DFT results

Within r2SCAN, B5CoMoNi3 [No. 38] (spin-restricted) is found to have a formation enthalpy of -0.3 eV/atom.
Ga2Yb [No. 74] was studied in r2SCAN, where its formation enthalpy equals -0.6 eV/atom.